Simulation summary

| compound | method | remark | solute segregation energy (zero at the corresponding site 5.7 Å deep, negative where this site is more stable) [eV] |
|---|---|---|---|
| Ti in place of one Al atom 2.9 Å below the Al-terminated NiAl(100) surface | BEEF-vdW on rescaled rev-vdW-DF2 geometries | the same calculation in rev-vdW-DF2 missed its lab check on pure metals | -0.16 |